Computed values

Hf2NbO6 (P-3m1) by MACE-MPA-0 (machine-learned potential) → elastic stiffness coefficient c44 166.7 GPa, ν_H 0.334, polycrystalline longitudinal elastic wave velocity v_l 6.603 km s⁻¹, aggregate shear-wave velocity V_S 3.293 km s⁻¹, Debye temperature from elastic constants 497.7 K